DFT results

compound & system & method & remark & shortest bond from adsorbate P to surface O [Å] & shortest hydrogen bond (O-H···F, from the surface's H to the acceptor) [Å] & largest change in P-F bond length on adsorption [Å] \\
\hline
PF₅ on hydroxylated α-cristobalite SiO₂(101) with 4.9 Q3 silanols per nm² & coverage 0.61 per nm², intact & r²SCAN+rVV10 & at best metastable, as a reacted form is lower in r2SCAN+rVV10 & 1.97 & 1.86 & 0.073 \\